Calculated properties

Compound  Space group  Case  Method  Formation energy [eV]
C15 Pt2Na  -  neutral missing Pt atom, platinum-rich, 24 atoms/cell  SevenNet-0 (machine-learned potential)  1.72
HfFeGe  P31m  neutral Ge vacancy (next to 6 Fe and 3 Hf), 27-atom cell, from the pure elements  PET-OMat-S (machine-learned potential)  2.62